How well do first-principles methods describe Tl2GeS3 (P-1)?

### Density
| source | value | notes |
|---|---|---|
| r2SCAN | 5.75 g/cm³ | calculated |
| HSE06 | 5.44 g/cm³ | calculated |
| HSEsol | 6.04 g/cm³ | calculated |
| r²SCAN+rVV10 | 6.06 g/cm³ | calculated |
| lab | 5.83 g/cm³ | triclinic, directly measured density |
| lab | 5.66 g/cm³ | triclinic, directly measured density |
| lab | 5.95 g/cm³ | triclinic, calculated from measured cell, X-ray |

### Band gap
| source | value | notes |
|---|---|---|
| HSE06, with r²SCAN's spin-orbit correction | 2.13 eV | calculated |
| DD-r²SCANH with spin-orbit coupling | 2.69 eV | calculated |
| DD-RSH-CAM with spin-orbit coupling | 2.39 eV | calculated |
| an optimally tuned hybrid with spin-orbit coupling | 2.37 eV | calculated |
| HSEsol | 2.18 eV | calculated |
| HSE06 | 2.19 eV | calculated |
| r²SCAN+rVV10 | 1.74 eV | calculated |
| r2SCAN | 1.95 eV | calculated |
| lab | 2.3 eV | - |